crystal & case & functional & result \\
\hline
CH$_3$CHNCH$_3$ adsorbate on NiAl(100), Al-terminated & - & rev-vdW-DF2 & shortest C-Al distance (adsorbate C, surface Al) 2.09 angstrom; shortest N-Al distance (adsorbate N, surface Al) 1.98 angstrom; carbon–carbon bond length in the adsorbate 1.52 angstrom; longest C-N bond length in the adsorbate 1.52 angstrom \\
CH3 adsorbed on Al-terminated RuAl(100) precovered with 2.5 Me-amd per nm² & 1.61 nm² cell, Me-amd: N,N'-dimethylacetamidinate & rev-vdW-DF2 & shortest C-Al distance (adsorbate C, surface Al) 2.03 angstrom; carbon–hydrogen bond length in the adsorbate 1.10 angstrom \\